formula & system & method & remark & result \\
\hline
P6$_{3}$/mmc Ta$_{3}$AlC$_{2}$(0001)/P$\bar{4}$m2 InGaP$_{2}$(112) [zincblende (110)] stack & - & r2SCAN+rVV10 & this method failed a lab check: work of separation & work of separation 3.22 J m⁻² \\
In$_{x}$Al$_{1-x}$P (x = 0.1875)/AlAs$_{1-x}$P$_{x}$ (x = 0.3125) grown on AlAs$_{0.25}$P$_{0.75}$(001) & - & HSE06 with spin–orbit coupling & - & CBM of the second layer relative to the first layer -0.010 eV; VBM of the first layer relative to the second layer -0.328 eV; calculated band gap of the first layer 2.208 eV; calculated band gap of the second layer 1.870 eV \\
P63/mmc BN(0001) on P-3m1 BaMg2Bi2(0001) & - & r2SCAN+rVV10 with HSE06 band edges & - & VBM of the film relative to the substrate -3.61 eV; CBM of the film relative to the substrate 1.33 eV \\
Ru(10$\bar{1}$1) contact to 1L-PtS$_{2}$ & - & r2SCAN+rVV10 with HSE06 band edges & the sheet didn't stay whole; this method failed a lab check: a barrier's change between two contacts, against spectra & n-type SBH 1.36 eV; p-type SBH 1.29 eV \\
c-BN(110) covered by NiB & - & r2SCAN with HSE06 band edges & this method failed its lab check & n-type SBH 2.89 eV; p-type SBH 2.89 eV \\
Fm-3m Cu(111) on P-31m BaSb2O6(11-20) & - & r2SCAN+rVV10 & - & shortest distance across the interface 1.87 Å; dipole potential step across the interface -0.21 eV \\
R-3 ZnTiO3(0001) on Fm-3m MgS(100) & - & r2SCAN+rVV10 & - & work of separation 0.68 J m⁻²; shortest distance across the interface 2.21 Å; dipole potential step across the interface -0.23 eV \\
ZnTe(110) covered by HfNi$_{2}$Si$_{2}$ & - & r2SCAN & - & γ$_{int}$ 1.25 J m⁻² \\
InAs/AlAs$_{1-x}$Sb$_{x}$ (x = 0.9375) grown on InAs(001) & - & HSE06 with spin–orbit coupling & - & CBM of the second layer relative to the first layer 1.363 eV; VBM of the first layer relative to the second layer -0.198 eV; calculated band gap of the first layer 0.300 eV; calculated band gap of the second layer 1.465 eV \\
I4/m Ti$_{5}$Te$_{4}$(100)/Pca2$_{1}$ HfO$_{2}$(110) stack & - & r2SCAN+rVV10 & this method failed a lab check: work of separation & work of separation 0.75 J m⁻² \\
Pm$\bar{3}$m TiTc(100) on an I4$_{1}$/amd HfSiO$_{4}$(110) substrate & - & r2SCAN+rVV10 with HSE06 band edges & this method failed a lab check: a barrier's change between two metals on one substrate & n-type SBH 2.15 eV; p-type SBH 5.14 eV \\
R3m InGaZnO$_{4}$(11$\bar{2}$0)/I4mm Pb$_{2}$ZrTiO$_{6}$(110) [perovskite (100)] heterojunction & - & r2SCAN+rVV10 with HSE06 band edges & - & VBM of the film relative to the substrate -0.69 eV \\
P4/mmm MnIr(110)/P$\bar{6}$m2 InSe(0001) stack & - & r2SCAN+rVV10 & - & shortest distance across the interface 2.47 Å; dipole potential step across the interface 0.24 eV \\
6H-SiC(0001) covered by ZrGa & - & r2SCAN & - & γ$_{int}$ 1.78 J m⁻² \\
C2/c ZnSiO$_{3}$(100)/R$\bar{3}$m MgB$_{9}$N(0001) stack & - & r2SCAN+rVV10 & - & work of separation 1.47 J m⁻²; shortest distance across the interface 1.43 Å; dipole potential step across the interface -0.29 eV \\
Se_Si substitutional impurity at the NiSi$_{2}$(111)∥Si(111) interface, type-A orientation & 1.95×10¹⁴ per cm² & r2SCAN & a lone dopant may differ; an idealized interface; this method failed its lab check & Schottky barrier height for electrons, φ$_{Bn}$ 0.24 eV; Schottky barrier height to p-type material, φ$_{Bp}$ 0.54 eV \\